Computed values

formula; space group; functional; remark; excess enthalpy over a mechanical mixture of Cmcm BaVN3 and Cmcm BaTaN3 [meV per atom]
Ba2N6TaV; Amm2; HSE06; doubtful: the cell and its end members may not have kept one structure; 14.07